zinc-blende CdTe, Cl_i by DD-RSH-CAM → distance from the Cl atom to its nearest neighbour, Cd (charge +1) 2.57 Å